Calculated properties

1. amorphous multicomponent oxide with In, Ga and Zn cations in a mole ratio of 5:1:6, O atom (bonded to 1 In, 1 Ga and 1 Zn; 2.87 Å from the defect) at an O vacancy holding one H (charge -1; as H on metal; the missing O was bonded to 1 In, 1 Ga and 1 Zn; nearest metals Ga at 1.8 Å, Zn at 2.1 Å, In at 2.7 Å, In at 3.0 Å and Zn at 3.0 Å): HSE06 on r2SCAN geometries (remark: such values missed their lab check; a learned potential made the glass; it may ionize in a larger cell; metals trap two of the electrons, and in HSE06 such forms are almost never as stable as charge +1; includes a lasting rearrangement of the glass; the sign means little, as η is near 1) electric quadrupole coupling constant C_Q of the O-17 nucleus -4.30 MHz
2. amorphous InGaZnO4 of low density (5.24 g/cm³), O atom (bonded to 1 In, 1 Ga and 2 Zn; to 1 In, 1 Ga and 1 Zn without the defect; 2.87 Å from the defect) at interstitial H (charge -1; as H on metal; nearest metals In at 1.9 Å, In at 2.1 Å, Ga at 3.1 Å, Zn at 3.3 Å and Zn at 3.5 Å): LAK on r2SCAN geometries (remark: such values missed their lab check; a learned potential made the glass; usually not the lowest form at this charge; the sign means little, as η is near 1) electric quadrupole coupling constant C_Q of the O-17 nucleus -2.38 MHz
3. amorphous multicomponent oxide with In, Ga and Zn cations in a mole ratio of 3:1:2, O atom (bonded to 1 Ga and 3 Zn; 2.96 Å from the defect) at interstitial H (charge -1; as H on metal; nearest metals Ga at 1.6 Å, In at 2.2 Å, Zn at 3.2 Å, Zn at 3.3 Å and Zn at 3.3 Å): HSE06 on r2SCAN geometries (remark: such values missed their lab check; a learned potential made the glass; usually not the lowest form at this charge; the sign means little, as η is near 1) electric quadrupole coupling constant C_Q of the O-17 nucleus -3.90 MHz
4. amorphous In-Zn-O with In:Zn = 1:1, O atom (bonded to 1 In and 2 Zn; 3.16 Å from the defect) at an O vacancy holding one H (charge +1; as H on metal; the missing O was bonded to 1 In and 3 Zn; nearest metals Zn at 1.9 Å, In at 1.9 Å, Zn at 2.1 Å, Zn at 2.6 Å and Zn at 3.3 Å): LAK on r2SCAN geometries (remark: such values missed their lab check; a learned potential made the glass) electric quadrupole coupling constant C_Q of the O-17 nucleus 4.22 MHz